- Pb₃HfTi₂O₉ [P4mm]: HSE06 computed energy band gap 3.07 eV
- CdTeMoO₆, two-dimensional crystal: PBE0@PBE EA 3.88 eV
- Zn4S3Se [P3m1], +2% uniaxial strain along [0001]: LDA a-axis lattice constant 3.768 angstrom, lattice constant c 12.66 angstrom, theoretical density 4.657 g/cm3, average nearest-neighbour interatomic distance 2.317 angstrom, smallest first-neighbour distance of selenium 2.374 angstrom, longest Se–neighbour distance in the first coordination sphere 2.432 angstrom
- ScAl₃O₆ [P-3m1]: r2SCAN+rVV10 average electron effective mass 1.93 m_0